Computed values

When N_C at the C core of the 90° Shockley partial dislocation in carborundum (F-43m) (Burgers vector 1/6⟨112⟩, line along ⟨110⟩, glide plane (111), core structure: glide set, with the double-period reconstruction, one defect per 12.3 Å of line) is calculated with HSE06 on r2SCAN geometries (remark: not checked against measurements), the most stable charge state (at the core, Fermi level at mid-gap) is 1 e, the most stable charge state (in the bulk, Fermi level at mid-gap) is 1 e, the transition level above the bulk valence band (+1/0, at the core) is 1.90 eV and the transition level above the bulk valence band (0/-1, at the core) is 1.90 eV.